Crystal	Space group	System	Method	Remark	Result
amorphous oxide of In and Ga in the atomic ratio 3:1	-	In atom (bonded to 5 O; 3.37 Å from the defect) at interstitial H (charge +1; as a hydroxyl; nearest metals In at 2.6 Å, In at 2.6 Å, In at 2.6 Å, In at 2.8 Å and In at 3.2 Å)	r2SCAN meta-GGA	not checked against measurements; a learned potential made the glass; includes a lasting rearrangement of the glass; without the cell's charged background, about 0.2 eV higher per unit of positive charge; with the core hole its sign may differ	initial-state In 1s core-level binding energy shift relative to the In average in the defect-free film 0.10 eV; initial-state In 1s core-level shift (CLS) from the same atom's binding energy in the pristine structure 0.05 eV
the aqueous reaction H3PO4 + SnF3(OSi(OH)3) → SnF3(OP(O)(OH)2) + Si(OH)4	-	undissociated molecules at 1 mol/L in pure water, no explicit solvent	ωB97M-V/C-PCM//B3LYP-D4	checked against only a few measurements	Δ<sub>r</sub>G(25 °C) 13.0 kJ mol⁻¹
a bilayer of H-MoSTe (Te-Mo-S from the bottom) on H-MoSTe (S-Mo-Te from the bottom) midway between AbA BaB and AbA CbC stacking	-	sites lettered from the bottom, anions in capitals	rev-vdW-DF2	not checked against measurements; sensitive to the choice of valence shells	energy relative to AbA BaB stacking 41.12 meV per unit cell; van der Waals gap (distance between facing atomic planes) 3.741 Å
ordered Hf<sub>0.5</sub>Zr<sub>0.5</sub>O<sub>2</sub>	Pc, monoclinic	Sb<sub>Hf</sub> defect, polar orthorhombic phase, Hf and Zr in alternate (001) planes, charge 0, spin 1/2, about C1 symmetry, nucleus: Sb with 6 O at 2.02 to 2.33 Å, part of the defect and with the most spin	HSE06 hybrid DFT	this charge is never the stable one; the isotropic part lacks core polarization	¹²¹Sb principal hyperfine coupling constant of smallest magnitude 15923 MHz; A(¹²¹Sb) principal value (second largest in magnitude) 15929 MHz; ¹²¹Sb principal hyperfine coupling constant of largest magnitude 16184 MHz
clean Nb(110) surface after uptake of 19.6 O atoms/nm²	-	A = 0.92 nm² per surface cell	RPBE//r2SCAN+rVV10	a rebuilt layer, which a real surface needn't reach; r2SCAN+rVV10 missed its lab check on level shifts	WF 4.23 eV; shift in work function (ΔΦ) caused by the surface modification -0.16 eV
tetragonal (P42/nmc) HfO<sub>2</sub> co-doped with 6.25 at.% La and 6.25 at.% V (cation basis)	-	cell and ions relaxed to zero stress, single Hf<sub>28</sub>La<sub>2</sub>V<sub>2</sub>O<sub>64</sub> SQS cell	r2SCAN+rVV10	the tetragonal cell is distorted, and is tetragonal only on average	crystallographic density 9.843 g/cc
GaSb (gallium(III) antimonide)	F-43m, cubic	recoiling Sb atom, E<sub>PKA</sub> = 13.1 eV, one run, T = 0 K, 144 atoms, CN = 4 (Ga), initial velocity along [1 0.08 0.09], 55° off the PKA→bonded neighbor vector, impact parameter b = 1.6 Å to Ga 4.8 Å ahead	r2SCAN molecular dynamics	-	PKA displacement at t = 76.78 fs 2.68 Å; PKA displacement at t = 116.12 fs 3.41 Å; PKA displacement at t = 176.12 fs 3.75 Å; PKA displacement at t = 258.62 fs 3.57 Å; PKA displacement at t = 386.12 fs 3.69 Å; PKA displacement at t = 573.62 fs 2.84 Å
Si<sub>3</sub>N<sub>4</sub> capped with SiO<sub>2</sub>	-	O atom (bonded to 3 Si at 1.78 to 1.92 Å; 4.4 Å from the defect's centre; 1.7 Å into the amorphous SiO2 from the interface) at an O vacancy (charge +2; 5.2 Å into the amorphous SiO2 from the interface) in a stack	PBEsol ΔSCF on HSE06 geometries	atoms' shifts narrowly missed their lab check; one small model of the interface	final-state relaxation contribution to the O 1s BE shift vs. the same atom with no defect -0.42 eV